Calculated properties

When Zr6C2O (Pnnm) is calculated with DFT-r2SCAN, the bare intraband plasma frequency ħω_p is 2.14 eV, the lowest of the three principal unscreened plasma energies is 1.71 eV, the lowest volume plasmon energy E_p is 17.02 eV, the −ε′/ε″ (633 nm) is 0.01, the solar-weighted absorptance of an optically thick sample is 48 % and the VLT (10 nm film) is 35 %.
We ran DFT-r2SCAN on La2AlGe2 (C2/m) and found that its bare intraband plasma frequency ħω_p is 2.10 eV, its lowest of the three principal unscreened plasma energies is 1.92 eV, its lowest volume plasmon energy E_p is 13.30 eV, its solar-weighted absorptance of an optically thick sample is 50 %, its VLT (10 nm film) is 26 % and its width of the hyperbolic region is 0.00 eV.
When Hf2RhPd5 (Pbam) is calculated with DFT-r2SCAN, the bare intraband plasma frequency ħω_p is 3.71 eV, the lowest of the three principal unscreened plasma energies is 3.54 eV, the lowest volume plasmon energy E_p is 9.81 eV, the solar-weighted absorptance of an optically thick sample is 47 %, the VLT (10 nm film) is 11 % and the width of the hyperbolic region is 0.00 eV.
We ran DFT-r2SCAN on SrRh5Sb3 (Cmcm) and found that its bare intraband plasma frequency ħω_p is 2.20 eV, its lowest of the three principal unscreened plasma energies is 1.67 eV, its lowest volume plasmon energy E_p is 14.39 eV, its −ε′/ε″ (633 nm) is 0.20, its solar-weighted absorptance of an optically thick sample is 44 % and its VLT (10 nm film) is 28 %.
We ran DFT-r2SCAN on ScNi8P2 (C2/m) and found that its bare intraband plasma frequency ħω_p is 3.41 eV, its lowest of the three principal unscreened plasma energies is 2.96 eV, its lowest volume plasmon energy E_p is 18.82 eV, its −ε′/ε″ (633 nm) is 0.34, its solar-weighted absorptance of an optically thick sample is 36 % and its VLT (10 nm film) is 25 %.
When TiTaNb2 (P4/mmm) is calculated with DFT-r2SCAN, the bare intraband plasma frequency ħω_p is 6.82 eV, the lowest of the three principal unscreened plasma energies is 6.76 eV, the lowest volume plasmon energy E_p is 13.71 eV, the −ε′/ε″ (633 nm) is 0.51, the solar-weighted absorptance of an optically thick sample is 32 % and the VLT (10 nm film) is 35 %.
When ScZr3Ir4 (Pmmm) is calculated with DFT-r2SCAN, the bare intraband plasma frequency ħω_p is 5.61 eV, the lowest of the three principal unscreened plasma energies is 4.49 eV, the lowest volume plasmon energy E_p is 14.01 eV, the solar-weighted absorptance of an optically thick sample is 41 %, the VLT (10 nm film) is 23 % and the width of the hyperbolic region is 0.00 eV.
We ran r2SCAN+rVV10 on PdSbTe4 (P2/m) and found that its bare intraband plasma frequency ħω_p is 5.12 eV, its lowest of the three principal unscreened plasma energies is 4.70 eV, its lowest volume plasmon energy E_p is 17.25 eV, its −ε′/ε″ (633 nm) is 1.2, its solar-weighted absorptance of an optically thick sample is 25 % and its VLT (10 nm film) is 24 %.
We ran DFT-r2SCAN on Sr2MgRh4Sn3 (P-4m2) and found that its bare intraband plasma frequency ħω_p is 3.70 eV, its lowest of the three principal unscreened plasma energies is 3.48 eV, its lowest volume plasmon energy E_p is 12.47 eV, its −ε′/ε″ (633 nm) is 0.35, its solar-weighted absorptance of an optically thick sample is 40 % and its VLT (10 nm film) is 30 %.
We ran DFT-r2SCAN on Mg8PdZn2 (C2/m) and found that its bare intraband plasma frequency ħω_p is 6.04 eV, its lowest of the three principal unscreened plasma energies is 5.66 eV, its lowest volume plasmon energy E_p is 11.48 eV, its −ε′/ε″ (633 nm) is 1.2, its solar-weighted absorptance of an optically thick sample is 21 % and its VLT (10 nm film) is 18 %.
When CaYPd2 (P4/mmm) is calculated with DFT-r2SCAN, the bare intraband plasma frequency ħω_p is 5.67 eV, the lowest of the three principal unscreened plasma energies is 5.35 eV, the lowest volume plasmon energy E_p is 10.18 eV, the −ε′/ε″ (633 nm) is 1.2, the solar-weighted absorptance of an optically thick sample is 36 % and the VLT (10 nm film) is 49 %.
We ran DFT-r2SCAN on Ni4Pt5 (I4/mmm) and found that its bare intraband plasma frequency ħω_p is 5.47 eV, its lowest of the three principal unscreened plasma energies is 5.28 eV, its −ε′/ε″ (633 nm) is 0.84, its solar-weighted absorptance of an optically thick sample is 26 %, its VLT (10 nm film) is 20 % and its width of the hyperbolic region is 0.00 eV.
We ran DFT-r2SCAN on YReB4 (Pbam) and found that its bare intraband plasma frequency ħω_p is 2.52 eV, its lowest of the three principal unscreened plasma energies is 2.01 eV, its lowest volume plasmon energy E_p is 21.43 eV, its solar-weighted absorptance of an optically thick sample is 53 %, its VLT (10 nm film) is 28 % and its width of the hyperbolic region is 0.00 eV.
We ran DFT-r2SCAN on Y2CuSi3 (Imm2) and found that its bare intraband plasma frequency ħω_p is 3.86 eV, its lowest of the three principal unscreened plasma energies is 3.26 eV, its lowest volume plasmon energy E_p is 15.26 eV, its solar-weighted absorptance of an optically thick sample is 47 %, its VLT (10 nm film) is 26 % and its width of the hyperbolic region is 0.00 eV.
When HfPtZn (P-62m) is calculated with DFT-r2SCAN, the bare intraband plasma frequency ħω_p is 4.02 eV, the lowest of the three principal unscreened plasma energies is 3.17 eV, the lowest volume plasmon energy E_p is 13.75 eV, the solar-weighted absorptance of an optically thick sample is 43 %, the VLT (10 nm film) is 20 % and the width of the hyperbolic region is 0.00 eV.
When PtRhTe6 (R-3) is calculated with r2SCAN+rVV10, the bare intraband plasma frequency ħω_p is 3.80 eV, the lowest of the three principal unscreened plasma energies is 3.16 eV, the lowest volume plasmon energy E_p is 17.98 eV, the −ε′/ε″ (633 nm) is 0.00, the solar-weighted absorptance of an optically thick sample is 37 % and the VLT (10 nm film) is 15 %.
When VIr (Cmmm) is calculated with DFT-r2SCAN, the bare intraband plasma frequency ħω_p is 3.46 eV, the lowest of the three principal unscreened plasma energies is 2.98 eV, the lowest volume plasmon energy E_p is 12.74 eV, the solar-weighted absorptance of an optically thick sample is 37 %, the VLT (10 nm film) is 9 % and the width of the hyperbolic region is 0.00 eV.
When SrBiSb (Cmcm) is calculated with r2SCAN+rVV10, the bare intraband plasma frequency ħω_p is 4.62 eV, the lowest of the three principal unscreened plasma energies is 1.21 eV, the lowest volume plasmon energy E_p is 13.28 eV, the −ε′/ε″ (633 nm) is 0.26, the solar-weighted absorptance of an optically thick sample is 39 % and the VLT (10 nm film) is 36 %.
When LaMg4Ga2 (P42/mnm) is calculated with DFT-r2SCAN, the bare intraband plasma frequency ħω_p is 3.67 eV, the lowest volume plasmon energy E_p is 12.09 eV, the −ε′/ε″ (633 nm) is 0.49, the solar-weighted absorptance of an optically thick sample is 36 %, the VLT (10 nm film) is 22 % and the width of the hyperbolic region is 0.00 eV.
We ran DFT-r2SCAN on Ca2Rh3PdSn4 (P-4m2) and found that its bare intraband plasma frequency ħω_p is 4.09 eV, its lowest of the three principal unscreened plasma energies is 3.14 eV, its lowest volume plasmon energy E_p is 12.16 eV, its −ε′/ε″ (633 nm) is 0.74, its solar-weighted absorptance of an optically thick sample is 35 % and its VLT (10 nm film) is 42 %.
We ran DFT-r2SCAN on La2Ir3Si (R-3m) and found that its bare intraband plasma frequency ħω_p is 4.54 eV, its lowest of the three principal unscreened plasma energies is 4.15 eV, its lowest volume plasmon energy E_p is 14.46 eV, its −ε′/ε″ (633 nm) is 0.03, its solar-weighted absorptance of an optically thick sample is 41 % and its VLT (10 nm film) is 22 %.
We ran DFT-r2SCAN on BaPdGa3 (I4mm) and found that its bare intraband plasma frequency ħω_p is 5.26 eV, its lowest of the three principal unscreened plasma energies is 4.31 eV, its lowest volume plasmon energy E_p is 11.60 eV, its −ε′/ε″ (633 nm) is 0.97, its solar-weighted absorptance of an optically thick sample is 33 % and its VLT (10 nm film) is 32 %.
We ran DFT-r2SCAN on Hf2C (Fd-3m) and found that its bare intraband plasma frequency ħω_p is 2.79 eV, its lowest volume plasmon energy E_p is 17.13 eV, its −ε′/ε″ (633 nm) is 0.05, its solar-weighted absorptance of an optically thick sample is 46 %, its VLT (10 nm film) is 31 % and its mean imaginary dielectric constant ε₂ due to interband transitions at wavelengths of 800 to 2500 nm is 36.
When Nd2Bi (I4/mmm) is calculated with r2SCAN+rVV10, the bare intraband plasma frequency ħω_p is 2.96 eV, the lowest of the three principal unscreened plasma energies is 1.92 eV, the lowest volume plasmon energy E_p is 13.01 eV, the solar-weighted absorptance of an optically thick sample is 53 %, the VLT (10 nm film) is 31 % and the width of the hyperbolic region is 0.00 eV.